First-principles data

r2SCAN+rVV10//rev-vdW-DF2 run on surface reaction AlH(N(CH₃)₃)(ads) → AlH(ads) + N(CH₃)₃(ads) on Rh(111) (remark: this method puts whole depositions too far uphill; the slab's lower magnetic state isn't used) finished: reaction energy for separately adsorbed reactants and products = 0.44 eV
DFT (r2SCAN) run on 3C-SiC (F-43m) at a substitutional P doping level of 7.6×10²⁰/cm³ (1.56% of Si sites), neutral dopants in a periodic supercell, undoped r2SCAN lattice parameters, without SOC (remark: not checked against measurements) finished: doped-to-undoped band velocity ratio at the Fermi surface, corrected for supercell band folding = 0.99, unfolded-band spectral weight at k_F = 99 %, proportion of the band's wavefunction weight on P sites at E = E_F = 3.0 %, contribution of the replaced host atom to the band at the Fermi surface before doping = 1.1 %
LAK ΔSCF on r2SCAN geometries run on amorphous InGaZnO_x (In/Ga/Zn molar ratio 4/1/1), In atom (with a share of the trapped electrons; neighbours O at 2.11, 2.14, 2.26 and 2.35 Å; H at 2.25 Å; nearest metal In at 2.90 Å; 1.99 Å from the defect) at an O vacancy holding one H (charge -1; as H on metal; the missing O was bonded to 4 In; nearest metals In at 1.8 Å, In at 2.0 Å, In at 2.6 Å, In at 2.8 Å and In at 3.4 Å) (remark: not checked against measurements; a learned potential made the glass; it may ionize in a larger cell; metals trap two of the electrons, and in HSE06 such forms are almost never as stable as charge +1; without the cell's charged background, about 0.2 eV higher per unit of positive charge) finished: In 3d XPS binding energy shift vs. the mean over In atoms in the defect-free film = -0.44 eV
r2SCAN with semicore states run on InGaZnO₄ in a low-density amorphous state at 5.24 g/cm³, O atom (bonded to 2 In and 2 Zn at 1.98 to 2.19 Å), defect-free quenched configuration #2 (remark: such values missed their lab check; a learned potential made the glass) finished: NQCC C_Q for ¹⁷O = -2.08 MHz